[r2SCAN+rVV10] La2OTe2 in Ibam: largest phonon frequency in the Brillouin zone = 408 cm^-1, highest long-wavelength LO phonon frequency ωLO = 402 cm^-1, first moment of the normalized phonon density of states = 145 cm^-1, first-moment Debye temperature = 279 K, largest phonon DOS gap = 72 cm^-1, vibrational zero-point energy = 27.0 meV/atom
[r2SCAN + spin-orbit coupling] CaMg2As2 in P-3m1: number density of carriers of each sign without doping at 900 K = 4.5e+15 cm⁻³
[r2SCAN+U] SrMoO3 in C2/m: percent a-axis strain at 1% volumetric strain = 0.30, percent change in lattice parameter b per 1% change in volume = 0.44, percent expansion of the c axis for 1% volume expansion = 0.37
[r2SCAN+U] FeTiSbO6 in P4_2nm: Fe root mean square displacement (1D RMSD) at 298 K = 0.064 Å, Ti root mean square displacement (1D RMSD) at 298 K = 0.062 Å, Sb root mean square displacement (1D RMSD) at 298 K = 0.052 Å, O root mean square displacement (1D RMSD) at 298 K = 0.071 Å
[r2SCAN + spin-orbit coupling] Sr2Nb2O7 in C2/m, free carriers (electrons): S at carrier concentration 1e+18 cm⁻³ and T = 600 K = -769 uV/K, S at carrier concentration 1e+19 cm⁻³ and T = 600 K = -571 uV/K, S at carrier concentration 1e+20 cm⁻³ and T = 600 K = -372 uV/K, S at carrier concentration 1e+21 cm⁻³ and T = 600 K = -167 uV/K
[r2SCAN meta-GGA] BaC4O4 in I4/mcm, at 300 K: lattice thermal conductivity (kL) = 3.5 W/m·K, lattice contribution to thermal conductivity in the isotopically pure limit = 3.5 W/m·K, lattice contribution to the thermal conductivity with 100 nm grains = 2.4 W/m·K, lattice thermal diffusivity = 2.0 mm²/s, isochoric volumetric heat capacity = 1.74 MJ/(m³ K), mode-heat-capacity-weighted average anharmonic linewidth as a percentage of frequency = 2.8
[r2SCAN+rVV10 and r2SCAN] InSnO2F in P4mm (remark: signs depend on the cell's orientation): piezoelectric stress constant (e15) = 0.63 C m⁻², piezoelectric stress constant (e31) = 0.69 C m⁻², piezoelectric stress constant (e33) = -0.52 C m⁻²
[r2SCAN meta-GGA] A15 Ta3Sn, Sn 3d, reference: white tin, in space group 141: BE relative to EF = 484.51 eV, shift in binding energy = -0.39 eV, initial-state BE shift = -0.63 eV, screening contribution to the core-level shift = 0.24 eV
[r2SCAN + spin-orbit coupling] InGaO3 in R-3, hole transport: S at carrier concentration 1e+18 cm⁻³ and T = 600 K = 844 uV/K, S at carrier concentration 1e+19 cm⁻³ and T = 600 K = 646 uV/K, S at carrier concentration 1e+20 cm⁻³ and T = 600 K = 448 uV/K, S at carrier concentration 1e+21 cm⁻³ and T = 600 K = 252 uV/K
[r2SCAN meta-GGA] CaCr2Se4 in P2/m: square root of the a-axis mean-square displacement of Ca at 298 K = 0.117 Å, Ca rms displacement from equilibrium along b, ⟨u_b²⟩^(1/2), at 298 K = 0.092 Å, square root of the c-axis mean-square displacement (MSD) of Ca at 298 K = 0.096 Å, square root of the a-axis mean-square displacement of Cr at 298 K = 0.076 Å, Cr rms displacement from equilibrium along b, ⟨u_b²⟩^(1/2), at 298 K = 0.076 Å, square root of the c-axis mean-square displacement (MSD) of Cr at 298 K = 0.089 Å
[r2SCAN meta-GGA] La2SnO5 in Pnma: largest ωLO among the polar modes = 660 cm^-1
[r2SCAN+rVV10] CrGeTe3 in R-3, T/K = 300: median heat-carrier speed in the least thermally conductive direction = 1.1 km s⁻¹, median relaxation time of heat-carrying phonons along the lowest-κ direction = 74 ps
[r2SCAN+rVV10] MnSbSe2Br in Pnma: square root of the a-axis mean-square displacement of Mn at 298 K = 0.119 Å, Mn rms displacement from equilibrium along b, ⟨u_b²⟩^(1/2), at 298 K = 0.127 Å, square root of the c-axis mean-square displacement (MSD) of Mn at 298 K = 0.129 Å, square root of the a-axis mean-square displacement of Sb at 298 K = 0.118 Å, Sb rms displacement from equilibrium along b, ⟨u_b²⟩^(1/2), at 298 K = 0.114 Å, square root of the c-axis mean-square displacement (MSD) of Sb at 298 K = 0.130 Å
[PBEsol + spin-orbit coupling] La6Sn3O2 in I4/mmm: ħω_ph at 50% of cumulative ρ(77 K) = 11 meV
[r2SCAN meta-GGA] Sr2ZnIrO6 in I4/m: phonon free energy Fph(50 K) = 55 meV/atom, phonon free energy Fph(100 K) = 53 meV/atom, phonon free energy Fph(200 K) = 41 meV/atom, phonon free energy Fph(298 K) = 20 meV/atom, phonon free energy Fph(600 K) = -82 meV/atom, phonon free energy Fph(1000 K) = -275 meV/atom
[r2SCAN meta-GGA] LaYS3 in P2_1/m: La root mean square displacement (1D RMSD) at 0 K = 0.036 Å, Y root mean square displacement (1D RMSD) at 0 K = 0.040 Å, S root mean square displacement (1D RMSD) at 0 K = 0.052 Å